First-principles data

- monoclinic CdPb3SSeTe2 (No. 8): LDA electron effective mass 0.17 electron masses